At the r²SCAN+SOC level, Ag2 Pt3 (space group P-3m1) shows a N(E) within ~0.2 eV of EF of 0.720 states/eV per atom.

According to HSE06, As1 Cu1 In2 Se2 (space group I-4m2) (+3% (001) biaxial strain) has a calculated band gap of 0.3 eV.

At the r²SCAN+SOC level, Ru6 Ta1 W1 (space group P4/mmm) shows a N(E) within ~0.2 eV of EF of 1.018 states/eV per atom.

According to PBEsol, Ag2 Au1 In1 (space group Pmmm) has an E_form of -0.1 eV/atom.